Q: What does RPBE ΔSCF on r²SCAN+rVV10 geometries give for a surface Ni atom (bonded to 4 Si, and to O of the adsorbate; 0.2 Å above the adsorbate-free surface's top heavy atom) beside intact adsorbed Ti(OiPr)4 on pristine NiSi(010) in the Pnma setting with b as the smallest lattice parameter (adsorbed at a surface density of 0.44 × 10¹⁴ per cm²) (remark: its lab check passed, but had no case like this; the thin slab distorts; the surface is metastable, as it has a lower form; partly dissociated, with a bond stretched by over 18%; its calibration, in a metal, may not carry over)?
A: The core-level Ni 2p3/2 binding energy (from the Fermi level, calibrated to one measured line) is 852.95 eV.